Simulation summary

With HSE06+SOC, we obtain for In0.125Al0.8125Ga0.0625N/GaN on In0.125Ga0.875N(0001) (remark: this method failed a lab check: barrier for holes) a valence band offset of In$_{0.125}$Al$_{0.8125}$Ga$_{0.0625}$N with respect to GaN of -0.385 eV.
With r2SCAN+rVV10, we obtain for a film of cubic CoSi (100) on tetragonal Y$_2$Ge$_2$O$_7$ (001) a shortest distance across the interface of 1.75 Å.
With r2SCAN+rVV10 with HSE06 band edges, we obtain for the hexagonal BN (0001)/hexagonal K$_3$As (0001) heterointerface a valence band offset of BN with respect to K$_3$As of -4.30 eV and a conduction band offset of BN with respect to K$_3$As of 0.492 eV.
With r2SCAN+rVV10 with HSE06 band edges, we obtain for the cubic SrTe (100)/cubic Mg$_2$Sn (110) heterointerface, coincidence cell 2 a valence band offset of SrTe with respect to Mg$_2$Sn of -1.44 eV and a conduction band offset of SrTe with respect to Mg$_2$Sn of 0.714 eV.
Calculations on P-421m BaS3(001) on P42/mmc PtS(101) with r2SCAN+rVV10 with HSE06 band edges yield a valence band offset of BaS$_3$ with respect to PtS of -0.557 eV and a conduction band offset of BaS$_3$ with respect to PtS of 0.328 eV.
With r2SCAN with HSE06 band edges, we obtain for a Ho contact to BeTe (001) (remark: this method failed a lab check: a barrier's change between two contacts on one III–V crystal; this method failed a lab check: a barrier's change between two nitrides or other such compounds on Si or Ge; 4f levels left out) an n-type Schottky barrier height of 0.896 eV and a p-type Schottky barrier height of 1.51 eV.
Calculations on the interface between a-Ba$_{0.7}$La$_{0.3}$O$_{1.15}$ and GaN with r2SCAN (remark: a learned potential made the glass) yield a gate insulator density ρ$_{ins}$ of 5.26 g/cm³ and an ion-clamped dielectric constant of the insulator of 3.66.
With r2SCAN, we obtain for Cu2HfIn (space group Fm-3m) a computed band gap E$_g$ of 0.00 eV.
Calculations on 1L-MoTeSe/1L-MoSSe with r2SCAN+rVV10 yield an E$_b$ of 17.5 meV Å⁻², a d$_{interlayer}$ of 3.53 Å and a potential step due to the interface dipole of 0.0380 eV.
Calculations on Al-terminated 211 MAX-type Ti$_2$AlC (0001) covered by Tl (0001) with r2SCAN+rVV10 yield a reversible work per unit area to separate the interface into two free surfaces of 1.17 J m-2, a min(W$_{sep}$, 2γ_metal) of 0.938 J m-2, a wetting angle θ of 0 degrees and a vertical distance across the interface of 2.62 Å.
Calculations on P-4m2 InGaSb2(100) [zincblende (110)] on I-42d AgInS2(101) with r2SCAN+rVV10 yield a work per unit area to separate the interface into two free surfaces of 0.752 J m-2, a shortest distance across the interface of 2.55 Å and an interface dipole potential step ΔV of -0.850 eV.
Calculations on Ti-terminated orthorhombic perovskite-type CaTiO$_3$ (010) covered by Ag (111) with r2SCAN+rVV10 yield a vertical distance across the interface of 2.31 Å.
With r2SCAN+rVV10, we obtain for a film of TiSi$_2$ (010) (Cmcm) on tetragonal Co$_2$B (211) a work per unit area to separate the interface into two free surfaces of 4.31 J m-2, a shortest distance across the interface of 2.10 Å and a contact potential difference (CPD) of 0.267 eV.
With r2SCAN+rVV10, we obtain for SnS$_2$ monolayer/Pt (111) an unrelaxed work of separation W$_{sep}$ of 1.62 J m-2, an out-of-plane spacing between the 2D layer and the electrode of 2.06 Å, a contact work function of 5.86 eV and a vacuum level (VL) shift due to the added sheet of -0.665 eV.
With r2SCAN with HSE06 band edges, we obtain for an Y contact to ZnS (001) (remark: this method failed a lab check: a barrier's change between two contacts on one III–V crystal; this method failed a lab check: a barrier's change between two nitrides or other such compounds on Si or Ge) an n-type Schottky barrier height of 0.826 eV and a p-type Schottky barrier height of 2.53 eV.
With r2SCAN+rVV10 with HSE06 band edges, we obtain for tetragonal Zn$_3$P$_2$ (100) with a cubic Nb (110) overlayer (remark: this method failed a lab check: a barrier's change between two metals on one substrate) an n-type Schottky barrier height of 0.776 eV and a p-type Schottky barrier height of 0.396 eV.
With r2SCAN+rVV10, we obtain for a film of tetragonal In (101) on orthorhombic LaScO$_3$ (001) (remark: this method failed a lab check: work of separation) a work per unit area to separate the interface into two free surfaces of 0.747 J m-2.
Calculations on a film of cubic GeTe (100) on cubic SrTiO$_3$ (100) with r2SCAN+rVV10 yield a work per unit area to separate the interface into two free surfaces of 0.662 J m-2, a shortest distance across the interface of 1.81 Å and an interface dipole potential step ΔV of 2.13 eV.
Calculations on a film of cubic V (100) on cubic TiC (100) with r2SCAN+rVV10 yield a work per unit area to separate the interface into two free surfaces of 4.90 J m-2, a shortest distance across the interface of 1.98 Å and a contact potential difference (CPD) of -0.748 eV.
Calculations on a film of hexagonal MgTe (10$\bar{1}$0) on HfO$_2$ (100) (Pca2$_1$) with r2SCAN+rVV10 yield a work per unit area to separate the interface into two free surfaces of 0.732 J m-2, a shortest distance across the interface of 2.01 Å and an interface dipole potential step ΔV of 0.775 eV.
Calculations on a film of monoclinic MoO$_2$ (010) on hexagonal LiO (0001) with r2SCAN+rVV10 yield a shortest distance across the interface of 1.86 Å and an interface dipole potential step ΔV of 3.23 eV.
With r2SCAN+rVV10, we obtain for P63/mmc Ti2AlN(0001) on P42/nmc HfO2(100), fit 3 a shortest distance across the interface of 1.98 Å and an interface dipole potential step ΔV of 2.83 eV.
With HSE06 with r2SCAN's spin-orbit shift, we obtain for 1L-Mg(OH)$_2$/1L-arsenene a computed energy gap of arsenene of 2.12 eV and a computed energy gap of Mg(OH)$_2$ of 4.69 eV.
Calculations on Pm-3m NiAl(110) on P63cm YInO3(11-20) with r2SCAN+rVV10 yield a shortest distance across the interface of 1.86 Å and an interface dipole potential step ΔV of 1.61 eV.